Computed values

SnGeO4 (Cmmm), -2% biaxial strain in the (001) plane by LDA -> calculated smallest direct gap 1.484 eV